Calculated properties

DFT-PBEsol gives Mg4ZnTe5 (R3m) a mean electron effective mass of 0.15 m_e. GLLB-SC gives BaSr$_3$Te$_2$Br$_4$ (Pm) (remark: doubtful) a mean electron effective mass of 0.63 m_e.